Calculated properties

With r2SCAN meta-GGA, we obtain for Nb₆NiIr in Pm3̄, No. 200 an elastic stiffness constant C11 of 403 GPa, an elastic stiffness constant C12 of 118 GPa and an elastic stiffness constant C44 of 71.4 GPa.
Calculations on MgMnNi₂ in P4/mmm, No. 123 with r2SCAN meta-GGA yield a magnetic moment at the Mg site of -0.04 Bohr magnetons, a magnetic moment at the Mn site of 3.65 Bohr magnetons and a magnetic moment at the Ni site of 0.78 Bohr magnetons.
Calculations on TlHg₃As₂Cl₃ in Pbcm, No. 57 with r2SCAN+rVV10 yield a shortest As–As bond length of 2.39 Å, a Hg–As nearest-neighbor distance of 2.52 Å, a Hg–Cl nearest-neighbor distance of 2.80 Å and a Tl–Cl nearest-neighbor distance of 2.99 Å.
With r2SCAN meta-GGA, we obtain for ZnGa₄Al₂ in P2₁/m, No. 11 a volume-normalized absorption cross section of a small nanosphere in water (400–700 nm) of 3.9 μm²/μm³ and a volume-normalized absorption cross section of a small nanosphere in water (700–1350 nm) of 1.1 μm²/μm³.
With r2SCAN meta-GGA, we obtain for CaAl2Si2 in P-3m1 an absorptive part of the interband relative permittivity at 0.5 eV of 0.75, an absorptive part of the interband relative permittivity at 0.75 eV of 0.19, an absorptive part of the interband relative permittivity at 1 eV of 0.10, an absorptive part of the interband relative permittivity at 1.25 eV of 1.0, an absorptive part of the interband relative permittivity at 1.5 eV of 5.7 and an absorptive part of the interband relative permittivity at 2 eV of 8.4.
With r2SCAN meta-GGA, we obtain for TaNi₄Au in F4̄3m, No. 216 a N(E_F) including spin-orbit coupling of 0.66 per eV per atom.
With r2SCAN+rVV10, we obtain for AgCdTeBr in R3m, No. 160 a volume of 32.5 Å3/atom.
Calculations on Sc₄CoRu₂In in R3̄m, No. 166 with r2SCAN meta-GGA yield a calculated energy gap of 0.00 eV.
Calculations on MnFePd₃ in C2/m, No. 12 with r2SCAN meta-GGA yield a volume of 14.4 Å3/atom.
With r2SCAN meta-GGA, we obtain for monoclinic ruthenium tetraphosphide an elastic stiffness constant C44 of 140 GPa, an elastic stiffness constant C55 of 136 GPa, an elastic stiffness constant C66 of 139 GPa, an elastic stiffness constant C15 of 0.9 GPa, an elastic stiffness constant C25 of 14.7 GPa and an elastic stiffness constant C35 of -25.0 GPa.
With r2SCAN meta-GGA, we obtain for AuSn in P21/m a bulk modulus B of 80 GPa.
Calculations on TlAgPuCl₆ in P3̄1c, No. 163 with r2SCAN+U yield a mean net atomic charge of Tl from Bader analysis of 0.82 e, a mean net atomic charge of Ag from Bader analysis of 0.65 e, a mean net atomic charge of Pu from Bader analysis of 2.30 e and a mean net atomic charge of Cl from Bader analysis of -0.63 e.
Calculations on Ca2LaSbO6 in Pc with r2SCAN shifted to the HSE06 gap yield a n_∞ of 1.90, a high-frequency relative permittivity of 3.59, an index of refraction at 589 nm of 1.92, a birefringence in the long-wavelength limit of 0.025, a birefringence (λ = 589 nm) of 0.027 and an Abbe's number of 46.
Calculations on Li₃V(HPO₄)(PO₄)(OH) in C2/m, No. 12 with r2SCAN+U yield a magnetic moment at the V site of 1.55 Bohr magnetons.
With r2SCAN meta-GGA, we obtain for LaRhSn5 in P4/mmm a N(E_F) including spin-orbit coupling of 0.55 per eV per atom.
With r2SCAN+rVV10, we obtain for C₂₂H₃₂CuF₂N₄O₆ in P1̄, No. 2 a N–Cu nearest-neighbor distance of 2.01 Å.
Calculations on Li(NH₃)BH₄ (lithium borohydride monoammoniate) in Pnma, No. 62 with HSE06 hybrid DFT yield a calculated energy gap of 7.38 eV.
Calculations on Ca₅Pd₆Sn in Immm, No. 71 with r2SCAN meta-GGA yield a N(E_F) including spin-orbit coupling of 0.37 per eV per atom.
With r2SCAN meta-GGA, we obtain for Y2Pd2Cu15 in R-3m an absorptive part of the interband relative permittivity at 3 eV of 11 and an absorptive part of the interband relative permittivity at 5 eV of 4.6.
Calculations on C₁₂H₂₄AgI₃S₆ in C2/m, No. 12 with r2SCAN+rVV10 yield a G of 6.8 GPa, a Young's modulus of 17.1 GPa, a Poisson's ratio of 0.26, a mass density of 2.55 g/cm³, a B of 11.9 GPa and an elastic anisotropy index Aᵁ of 0.81.
Calculations on ZnAl2Te2Se2 in C2 with r2SCAN+rVV10 yield a zinc electric field gradient (V_zz) of -1.18 ×10²¹ V/m², a quadrupole asymmetry parameter for zinc of 0.31, an absolute value of eQV_zz/h at the zinc nucleus of 3.47 MHz, a highest-frequency Zn NQR line of 1.02 MHz, a tellurium electric field gradient (V_zz) of -23.6 ×10²¹ V/m² and a quadrupole asymmetry parameter for tellurium of 0.37.
With r2SCAN meta-GGA, we obtain for BeGeAsP in I2₁2₁2₁, No. 24 a phosphorus electric field gradient (V_zz) of -8.66 ×10²¹ V/m² and a quadrupole asymmetry parameter for phosphorus of 0.68.
With r2SCAN meta-GGA, we obtain for Zn₃V₂O₈ (zinc orthovanadate) in C2/c, No. 15 a hole mass 7° off the bc-plane normal of 3.3 m0, a m* of holes at 7° from the c-axis of 3.9 m0 and an effective mass of holes in the b direction of 11 m0.
Calculations on TaV₂Al in P4/mmm, No. 123 with r2SCAN meta-GGA (remark: With all its spins parallel, the crystal lies 170 meV per spin above this order in r2SCAN, which is far less than in the model. So its spins don't follow the model, and none of these values can be relied on; may be wrong, to judge by measurements) yield a mean local plus induced spin moment per V atom of 2 Bohr magnetons.
Calculations on K3PtO2 in Pnnm with r2SCAN meta-GGA yield a per-atom electron population of the occupied K(3p) states of 5.9, a mean energy of the filled potassium 3p states measured from the valence band edge of -14.55 eV, a per-atom electron population of the occupied Pt(5d) states of 8.6, a mean energy of the filled platinum 5d states measured from the valence band edge of -2.61 eV, a per-atom electron population of the occupied O(2p) states of 5.1 and a mean energy of the filled oxygen 2p states measured from the valence band edge of -3.35 eV.
Calculations on Ta₂Nb₅W₅ in C2/m, No. 12 with r2SCAN meta-GGA yield an unscreened plasma energy of the conduction electrons of 6.34 eV, a minimum Drude plasma frequency over polarization directions of 5.71 eV, a position of the lowest plasmon resonance of 14.47 eV, a plasmonic quality factor −ε_1/ε_2 at 633 nm of 0.08, a solar absorptance α_s (opaque) of 34 % and a luminous transmittance of a 10 nm thick film of 20 %.
With r2SCAN meta-GGA, we obtain for Zr₂Pt₃Al₅ in Cmc2₁, No. 36 a plasma frequency of 3.20 eV, a √⟨v_F²⟩ of 4.21 ×10⁵ m/s, a λ × ρ_0 of 21.5 ×10⁻¹⁶ Ω m², a smallest intraband plasma frequency of 1.54 eV, a plasma frequency along the direction where it is highest of 4.91 eV and a ρ × λ (best axis) of 9.66 ×10⁻¹⁶ Ω m².
Calculations on RhPd₁₂Au₃ in P4/mmm, No. 123 with r2SCAN meta-GGA yield a magnetic moment at the Rh site of 1.41 Bohr magnetons.
With r2SCAN shifted to the HSE06 gap, we obtain for SrSiF in R3̄m, No. 166 a n_∞ of 2.83, a high-frequency relative permittivity of 8.03, an index of refraction at 589 nm of 3.40, a birefringence in the long-wavelength limit of 0.375, a birefringence (λ = 589 nm) of 0.309 and a photon energy hν at the 1 per micron onset of direct absorption of 1.76 eV.
With r2SCAN meta-GGA, we obtain for Co₂Pt in Immm, No. 71 a shortest Co–Co bond length of 2.52 Å and a Co–Pt nearest-neighbor distance of 2.58 Å.
With r2SCAN+rVV10 shifted to the HSE06 gap, we obtain for KAlPo2 in I4/mcm a RI at 589 nm (polarization ⊥ c) of 2.93 and a refractive index n in the crystallographic c direction at λ = 589 nm of 3.29.
With r2SCAN+rVV10, we obtain for RbNa3Be4Cl12 in R32 an in-plane (ab) electron effective mass of 0.48 m0 and an electron m* (∥ c) of 0.44 m0.